Computed values

We ran DFT (r2SCAN) on Sr3LaBi3 [P213] (temperature: 600, carriers: electrons, doping: 19) and found that its electron mobility μe at 600 K along the second-highest-mobility axis (AMSET) is 3 cm²/(V s), its ratio of POP to total scattering rate for electrons in the pristine crystal at T = 600 K is 96 %, its polar optical phonon scattering rate of electrons in the pure crystal at 600 K is 232.2 per ps, its electron mobility at n = 10¹⁹ cm⁻³ and 600 K (AMSET) is 3 cm²/(V s), its σ (AMSET, ne = 10¹⁹ cm⁻³, T = 600 K) is 4 S/cm and its maximum n-type power factor along the best axis at 600 K (AMSET) is 8.7 μW/(cm K²).
We ran DFT (r2SCAN) on PbSn2GeTe4 [Cm] (temperature: 600, carriers: electrons, doping: 19) and found that its electron mobility μe at 600 K along the second-highest-mobility axis (AMSET) is 152 cm²/(V s), its ratio of POP to total scattering rate for electrons in the pristine crystal at T = 600 K is 82 %, its polar optical phonon scattering rate of electrons in the pure crystal at 600 K is 44.4 per ps, its electron mobility at n = 10¹⁹ cm⁻³ and 600 K (AMSET) is 161 cm²/(V s), its σ (AMSET, ne = 10¹⁹ cm⁻³, T = 600 K) is 263 S/cm and its maximum n-type power factor along the best axis at 600 K (AMSET) is 37.1 μW/(cm K²).